Cd5HgS6 in P3m1 was studied in DFT (r2SCAN) (remark: doubtful), where its lattice thermal conductivity along the c axis at 300 K equals 1.898 W/(m K).
rhombohedral ZnAlAsSe in R3m was studied in DFT (PBEsol) (remark: doubtful), where its lattice thermal conductivity along the c axis at 300 K equals 15.56 W/(m K).